Crystal	Case	Method	Remark	Result
fluorine interstitial defect in amorphous In-Ga-Zn oxide of metal composition In:Ga:Zn = 4:2:3	site-averaged	DD-PBE0 + transition-state theory with r2SCAN prefactors	a learned potential made the glass; not checked against measurements; a lower hop is often missed; one hop doesn't show how mobile it is	log10 of the lowest-barrier hop rate per second, charge -1, F moving to another site, at 100 °C -4.2; log10 of the lowest-barrier hop rate per second, charge -1, F moving to another site, at 250 °C 0.8; log10 of the lowest-barrier hop rate per second, charge -1, F moving to another site, at 400 °C 3.5
H interstitial in amorphous In-Ge-O (In:Ge = 5:1)	site-averaged	HSE06 (relaxed in HSE06) + transition-state theory with r2SCAN prefactors	a learned potential made the glass; not checked against measurements; in r2SCAN it would probably ionise first at some sites	log10(rate/s⁻¹) at T = 100 °C, metal-bound H hopping to another metal by the lowest-barrier path, charge -1 3.0; log10(rate/s⁻¹) at T = 250 °C, metal-bound H hopping to another metal by the lowest-barrier path, charge -1 5.9; log10(rate/s⁻¹) at T = 400 °C, metal-bound H hopping to another metal by the lowest-barrier path, charge -1 7.5
hydrogen interstitial defect in amorphous In-Ga-Zn oxide of metal composition In:Ga:Zn = 5:1:3	site-averaged	HSE06 + transition-state theory with r2SCAN prefactors	a learned potential made the glass; not checked against measurements; leaves out hops that are too fast for the theory, which lowers the mean	common logarithm of the proton jump frequency in s⁻¹ from one O to another over the lowest barrier, charge state +1, at 400 °C 7.9
H interstitial in amorphous SnO2	site-averaged	HISS + transition-state theory with r2SCAN prefactors	a learned potential made the glass; not checked against measurements; only 4 of 18 sites gave a value; in r2SCAN it would probably ionise first at some sites; a larger cell would probably lower r2SCAN's barrier at some sites	log10 of the rate in Hz at 100 °C for the lowest-barrier hop that takes H off a metal and into a hydroxyl, charge -1 2.7; log10 of the rate in Hz at 250 °C for the lowest-barrier hop that takes H off a metal and into a hydroxyl, charge -1 5.8; log10 of the rate in Hz at 400 °C for the lowest-barrier hop that takes H off a metal and into a hydroxyl, charge -1 7.5
O vacancy in amorphous In–Zn–O with a cation ratio In:Zn of 1:2	site-averaged	HSE06 (relaxed in HSE06) + transition-state theory with r2SCAN prefactors	a learned potential made the glass; not checked against measurements	order of magnitude (log10) of the per-second rate of the vacancy's lowest-barrier move at 100 °C, charge state +2 6.0; order of magnitude (log10) of the per-second rate of the vacancy's lowest-barrier move at 250 °C, charge state +2 8.1; order of magnitude (log10) of the per-second rate of the vacancy's lowest-barrier move at 400 °C, charge state +2 9.2
O vacancy in amorphous In–Ga–O with a cation ratio In:Ga of 1:5	site-averaged	r2SCAN + transition-state theory	a learned potential made the glass; not checked against measurements; leaves out hops that are too fast for the theory, which lowers the mean	order of magnitude (log10) of the per-second rate of the vacancy's lowest-barrier move at 100 °C, charge state +2 2.9; order of magnitude (log10) of the per-second rate of the vacancy's lowest-barrier move at 250 °C, charge state +2 5.7; order of magnitude (log10) of the per-second rate of the vacancy's lowest-barrier move at 400 °C, charge state +2 7.3
H interstitial in amorphous Sn-Zn-O (Sn:Zn = 2:1)	site-averaged	DD-PBE0 + transition-state theory with r2SCAN prefactors	a learned potential made the glass; not checked against measurements; in r2SCAN it would probably ionise first at most sites; a larger cell would probably lower r2SCAN's barrier at some sites	log10(rate/s⁻¹) at T = 100 °C, metal-bound H hopping to another metal by the lowest-barrier path, charge -1 2.3; log10(rate/s⁻¹) at T = 250 °C, metal-bound H hopping to another metal by the lowest-barrier path, charge -1 5.4; log10(rate/s⁻¹) at T = 400 °C, metal-bound H hopping to another metal by the lowest-barrier path, charge -1 7.1
hydrogen interstitial defect in amorphous In-Sn-Zn oxide of metal composition In:Sn:Zn = 3:1:2	site-averaged	DD-PBE0 + transition-state theory with r2SCAN prefactors	a learned potential made the glass; not checked against measurements; only 5 of 18 sites gave a value; in r2SCAN it would probably ionise first at some sites; a larger cell would probably lower r2SCAN's barrier at most sites	log10 of the rate in Hz at 100 °C for the lowest-barrier hop that takes H off a metal and into a hydroxyl, charge -1 4.3; log10 of the rate in Hz at 250 °C for the lowest-barrier hop that takes H off a metal and into a hydroxyl, charge -1 6.8; log10 of the rate in Hz at 400 °C for the lowest-barrier hop that takes H off a metal and into a hydroxyl, charge -1 8.2
F on O's site in amorphous In-Zn oxide (In:Zn = 5:1)	mean over sites	r2SCAN + transition-state theory	a learned potential made the glass; not checked against measurements; a lower hop is often missed; one hop doesn't show how mobile it is	log10 of the lowest-barrier hop rate per second, charge +1, F moving to another site, at 100 °C -8.3; log10 of the lowest-barrier hop rate per second, charge +1, F moving to another site, at 250 °C -2.3; log10 of the lowest-barrier hop rate per second, charge +1, F moving to another site, at 400 °C 1.0
oxygen interstitial defect in amorphous In-Ga-Zn oxide of metal composition In:Ga:Zn = 3:1:1	site-averaged	HISS + transition-state theory with r2SCAN prefactors	a learned potential made the glass; not checked against measurements; it may sooner change its charge at most sites; a lower hop is often missed	log10 k_hop, O-O bond passing to a different O pair via the lowest barrier, k in s⁻¹, q = 0, 100 °C -9.9; log10 k_hop, O-O bond passing to a different O pair via the lowest barrier, k in s⁻¹, q = 0, 250 °C -3.2; log10 k_hop, O-O bond passing to a different O pair via the lowest barrier, k in s⁻¹, q = 0, 400 °C 0.5
interstitial H in amorphous In-Ga-Zn oxide (In:Ga:Zn = 10:1:1)	mean over sites	r2SCAN + transition-state theory	a learned potential made the glass; not checked against measurements; in r2SCAN it would probably ionise first at some sites	log10(rate/s⁻¹) at T = 100 °C, metal-bound H hopping to another metal by the lowest-barrier path, charge -1 2.0
interstitial H in amorphous Al-Sn-Zn oxide (Al:Sn:Zn = 1:2:4)	mean over sites	HISS + transition-state theory with r2SCAN prefactors	a learned potential made the glass; not checked against measurements; a larger cell would probably lower r2SCAN's barrier at some sites	log10 of the rate in Hz at 100 °C for the lowest-barrier hop that takes H off a metal and into a hydroxyl, charge -1 -1.1; log10 of the rate in Hz at 250 °C for the lowest-barrier hop that takes H off a metal and into a hydroxyl, charge -1 2.9; log10 of the rate in Hz at 400 °C for the lowest-barrier hop that takes H off a metal and into a hydroxyl, charge -1 5.2
interstitial F in amorphous InGaZnO4 (cooled at 270 K/ps)	mean over sites	HSE06 (relaxed in HSE06) + transition-state theory with r2SCAN prefactors	a learned potential made the glass; not checked against measurements; a lower hop is often missed; one hop doesn't show how mobile it is	log10 of the lowest-barrier hop rate per second, charge -1, F moving to another site, at 100 °C 0.1; log10 of the lowest-barrier hop rate per second, charge -1, F moving to another site, at 250 °C 3.8; log10 of the lowest-barrier hop rate per second, charge -1, F moving to another site, at 400 °C 5.8
H interstitial in amorphous In-Si-O (In:Si = 5:1)	site-averaged	DD-PBE0 + transition-state theory with r2SCAN prefactors	a learned potential made the glass; not checked against measurements	common logarithm of the proton jump frequency in s⁻¹ from one O to another over the lowest barrier, charge state +1, at 100 °C 4.6; common logarithm of the proton jump frequency in s⁻¹ from one O to another over the lowest barrier, charge state +1, at 250 °C 7.0; common logarithm of the proton jump frequency in s⁻¹ from one O to another over the lowest barrier, charge state +1, at 400 °C 8.4
one H substituting for O in amorphous In-Ga-Mg oxide (In:Ga:Mg = 1:1:1)	site-averaged	HSE06 (relaxed in HSE06) + transition-state theory with r2SCAN prefactors	a learned potential made the glass; not checked against measurements	log10(rate/s⁻¹) at T = 100 °C, metal-bound H hopping to another metal by the lowest-barrier path, charge +1 -9.5; log10(rate/s⁻¹) at T = 250 °C, metal-bound H hopping to another metal by the lowest-barrier path, charge +1 -2.9; log10(rate/s⁻¹) at T = 400 °C, metal-bound H hopping to another metal by the lowest-barrier path, charge +1 0.8
interstitial molecular H2 in amorphous gallium zinc oxide (Ga:Zn = 2:1)	mean of void-adjacent sites	HSE06 (relaxed in HSE06) + transition-state theory with r2SCAN prefactors	a learned potential made the glass; not checked against measurements	common logarithm of the H2 → M–H + hydroxyl hop rate per second over the lowest barrier, q = 0, 100 °C 2.4